DFT results

Compound  Space group  Functional  Result
orthorhombic B₅CCeFe₂  Imm2, orthorhombic  PBE  enthalpy of formation -0.4 eV per atom
orthorhombic CaMn₂O₆Sr  Pmn2₁, orthorhombic  r2SCAN  calculated VBM–CBM gap 1.3 eV